Simulation summary

Within r²SCAN+U+rVV10, rhombohedral cadmium manganese iodide (CdMn3I8) [#166] is found to have an electron density of states mass of 0.41 m_e, an effective density of conduction states at 300 K of 6.6e+18 per cm³, a distance to the next conduction band of its spin of 0.39 eV, a hole mass of 2.0 m_e, a hole density of states mass of 5.2 m_e and an effective density of valence states at 300 K of 3e+20 per cm³.

Within r²SCAN+U, Ba3FeSbO7 [I4mm] is found to have a largest spin moment within a sphere of 3.84 μB.

Within r²SCAN, monoclinic Pd-Au-Sn compound Pd6AuSn2 [#12] is found to have a mean interband ε2 from 800 to 2500 nm of 30.

Within r²SCAN+U, V2(PO4)3 [P21/c] is found to have a mean Bader charge (V) of 2.44 e, a mean Bader charge (P) of 3.91 e and a mean Bader charge (O) of -1.38 e.